Calculated properties

[DFT-PBEsol] Sc₂Ga₂AlN₅ (space group R3m), with the lattice vectors of In₂Ga₂AlN₅: computed band gap = 2.24 eV